Computed values

With r²SCAN on r²SCAN+rVV10 geometries, we obtain for a surface Si atom (bonded to 3 O, and to N of the adsorbate; 1.4 Å below the adsorbate-free surface's top heavy atom) beside reacted HNCO (turned into CH2NO2 (with OH from the slab, on Si)) on α-cristobalite SiO2(101) with 4.9 single silanols per nm² (coverage 0.61 per nm²) (remark: other products may be lower) a ground-state partial charge on Si from Bader analysis of 3.21 e and a Bader atomic charge q(Si) in the core-hole final state, hole charge counted of 3.42 e.